DFT results

1. O30 W6 Zr7 in P3, No. 143, in the Ti7W6O30 lattice: r2SCAN (remark: without LO-TO splitting) top optical phonon 969 cm⁻¹
2. Cu1 In4 Ir3 La2 in P-4m2, No. 115: PBEsol volume 21 Å³ per atom
3. Mn1 Ni1 O8 Sb2 in Cmmm, No. 65: TM largest spin moment on one atom 2.742 μB
4. strontium lanthanum gallate in I4mm, No. 107, in the SrLaAlO4 lattice: TPSS (remark: doubtful) hole mass (harmonic mean over directions) 0.849 m_e
5. carbon dioxide-III: r²SCAN+D3(BJ) computed band gap 7.3 eV
6. ZrCrSi4C6 in Pmm2, -2% uniaxial strain along [001]: r²SCAN-L density of states within about 0.4 eV of the Fermi level 0.181 states/eV per atom, spin polarisation near the Fermi level 37.30 %, largest spin moment on one atom 1.894 μB
7. As3 B1 Ga4 Sb2 in Cm, No. 8: r2SCAN energy of formation -0.2 eV per atom
8. orthorhombic CaZrO3 in Pnma, at 12 GPa: HSE06 computed band gap 5.8 eV
9. IrAlO4 in I41md, -2% uniaxial strain along [110]: PBEsol computed band gap 0.0 eV
10. F7 K3 Mg2 in I4/mmm, No. 139, -1% isotropic strain within the (001) plane: r²SCAN0 computed smallest direct gap 10.56 eV
11. Ba2 Hf3 O9 Sr1 in P4/mmm, No. 123, 4.5 GPa: CHGNet 0.3.0 (machine-learned potential) volume 14 Å³ per atom
12. Cr2 Fe1 N1 in P63/mmc, No. 194: LDA elastic constant C33 609.1 GPa, elastic constant C44 113.3 GPa, Poisson's ratio (Hill average) 0.303, longitudinal speed of sound in a polycrystal 8.115 km/s, transverse speed of sound in a polycrystal 4.314 km/s, elastic Debye temperature 685.2 K
13. TaTi in P4/nmm: r2SCAN lattice constant a 3.307 Å, lattice constant c 6.466 Å, density 10.74 g/cm³, mean distance to the nearest neighbour 2.822 Å, shortest distance from Ta to its first shell of neighbours 2.813 Å, longest distance from Ta to its first shell of neighbours 3.307 Å
14. Rb4TeSSe4 in Cm, +1.6% biaxial strain in the (100) plane: PBEsol energy relative to the unstrained cell 1.380 meV/atom, mean in-plane stress, positive in tension 0.431 GPa
15. MnTe2 in Pnnm: PBEsol+SOC density of states within about 0.2 eV of the Fermi level 0.364 states/eV per atom, largest spin moment on one atom 1.522 μB, largest orbital moment on one atom, in size 0.031 μB [observed: MnTe2 (cubic, Pa-3): ordered moment 5 μB (for Mn, 4.2 K)]
16. Hg1 K2 Se4 Ti1 in I-42m, No. 121: LDA energy of formation -1.0 eV per atom
17. As3 Bi1 K6 Na6 in Cm, No. 8: r2SCAN volume 32 Å³ per atom
18. UPt2Sn in P63/mmc, +2.4% biaxial strain in the (0001) plane: PBEsol lattice constant a 4.228 Å, lattice constant c 11.03 Å, density 14.53 g/cm³, mean distance to the nearest neighbour 2.764 Å, shortest distance from Pt to its first shell of neighbours 2.724 Å, longest distance from Pt to its first shell of neighbours 2.811 Å
19. Ag1 Cu2 Sn4 in R-3m, No. 166: r2SCAN energy of formation 0.1 eV per atom
20. C2 Cl4 N3 P1 in Cmcm, No. 63, -2% [001] uniaxial strain: r²SCAN+D3(BJ) volume 19 Å³ per atom
21. ordered Si0.2Ge0.8 in R-3m, No. 166, 4.5 GPa: GFN1-xTB (tight binding) volume 23 Å³ per atom
22. Cd1 Hg2 S2 Se1 in R3m, No. 160, -2.25% isotropic strain within the (0001) plane: r²SCAN+D4 energy relative to the unstrained cell 7.873 meV/atom, mean in-plane stress, positive in tension -2.019 GPa
23. Al2 Ca1 Pt1 in Cmcm, No. 63: PBEsol density of states within about 0.2 eV of the Fermi level 0.408 states/eV per atom
24. Mg2 O3 Zn1 in P-3m1, No. 164: SevenNet-l3i5 (machine-learned potential) volume 10 Å³ per atom